Calculated properties

Task: estimate the WC result for a substitutional Sn impurity at the Zn site in monoclinic WZnO4 (1/4 substitution) (remark: doubtful: it includes the strain energy of another functional's geometry).
Answer: energy of substitution 1.5 eV

Task: estimate the HSE06 result for a substitutional Zr impurity at the Pt site in sudovikovite (PtSe2) (1/9 substitution) (remark: doubtful: it includes the strain energy of another functional's geometry).
Answer: energy of substitution -2.5 eV

Task: estimate the SevenNet-l3i5 (machine-learned potential) result for a substitutional N impurity at the P site (site 3 of 3) in monoclinic Ga8P3As5 [Cm] (1/6 substitution).
Answer: energy of substitution 1.6 eV

Q: What does PBEsol give for Si substituting for Sb in Pd2InSb [P-6m2] (1 in 8)?
A: The energy of substitution is 0.3 eV.

Q: What does SOGGA give for a substitutional Br impurity at the Cl site in orthorhombic Ag2ClF2 [Fddd] (1/6 substitution) (remark: doubtful: it includes the strain energy of another functional's geometry)?
A: The energy of substitution is 0.1 eV.

Q: What does LDA give for Mg substituting for In in Bi2Te3-type In2Te3 [R-3m] (1 in 14) (remark: doubtful: it includes the strain energy of another functional's geometry)?
A: The energy of substitution is -0.6 eV.

Q: What does r2SCAN give for a substitutional vanadium impurity at the Ta site in AlB2-type TaB2 (1/8 substitution)?
A: The energy of substitution is -0.2 eV.

Task: estimate the r2SCAN result for a substitutional K impurity at the Ba site in cubic TaHfBa2O6 [Fm-3m] (1/8 substitution).
Answer: energy of substitution 0.6 eV

Task: estimate the rVV10 result for a substitutional Bi impurity at the Se site in α-GeSe (1/16 substitution).
Answer: energy of substitution 1.7 eV

Task: estimate the PBEsol result for a substitutional In impurity at the Sn site in tetragonal SnZn2Se4 [I-4] (1/5 substitution).
Answer: energy of substitution 0.4 eV

Q: What does PBEsol give for a substitutional In impurity at the Sc site in scheelite-type VScO4 [I41/a] (1/4 substitution)?
A: The energy of substitution is 5.3 eV.

Q: What does r2SCAN give for a substitutional Zr impurity at the Hf site (next to 6 N) in trigonal VHf2CN2 [P3m1] (1/8 substitution) (remark: doubtful: the cells may differ in a second way, such as a distortion that only some of them made, so their differences needn't come from the stated change)?
A: The energy of substitution is 0.0 eV.

Q: What does vdW-DF2 give for a substitutional Fe impurity at the Pt site in cubic Ag3Pt [Pm-3m] (1/8 substitution) (remark: doubtful: it includes the strain energy of another functional's geometry)?
A: The energy of substitution is 1.3 eV.

Task: estimate the r2SCAN+SOC result for a substitutional Ag impurity at the Bi site in orthorhombic BiNbTi6 [Amm2] (1/4 substitution) (remark: doubtful: it includes the strain energy of another functional's geometry).
Answer: energy of substitution 0.9 eV

Q: What does r2SCAN give for Bi substituting for Al (site 1 of 2) in D022 TaAl3 [I4/mmm] (1 in 27)?
A: The energy of substitution is 3.8 eV.

Task: estimate the HSE06 result for a substitutional Zn impurity at the Al site in tetragonal AlWTa2 [P4/mmm] (1/8 substitution).
Answer: energy of substitution 0.6 eV

Q: What does HSE06 give for a substitutional P impurity at the B site in orthorhombic RuB2 (1/16 substitution) (remark: doubtful: it includes the strain energy of another functional's geometry)?
A: The energy of substitution is 1.6 eV.

Q: What does r2SCAN give for a substitutional I impurity at the Te site (site 1 of 3) in monoclinic Ca6SeTe5 [C2/m] (1/20 substitution) (remark: doubtful)?
A: The energy of substitution is 0.8 eV.

Task: estimate the PBEsol result for a substitutional O impurity at the F site in cubic MnCaCs2F6 [Fm-3m] (1/18 substitution).
Answer: energy of substitution 1.8 eV

Q: What does r2SCAN give for a substitutional Ir impurity at the Co site in Heusler Co2MnSi (1/16 substitution)?
A: The energy of substitution is -0.1 eV.

Task: estimate the PBEsol result for a substitutional Zn impurity at the Pt site in rhombohedral Cu3Pt3Ti2 [R32] (1/12 substitution).
Answer: energy of substitution 0.9 eV

Task: estimate the PET-OMAD-S+D3(BJ) (machine-learned potential) result for a substitutional Cl impurity at the S site (site 7 of 7) in monoclinic W4S7Te [Pm] (1/28 substitution).
Answer: energy of substitution 0.9 eV

Task: estimate the LDA result for a substitutional I impurity at the Se site in kesterite-type SnZnCu2Se4 (1/20 substitution) (remark: doubtful: it includes the strain energy of another functional's geometry).
Answer: energy of substitution 0.4 eV

Q: What does HSE06 give for a substitutional Cd impurity at the Al site in trigonal Al2Co2Si [P-3m1] (1/12 substitution)?
A: The energy of substitution is 2.1 eV.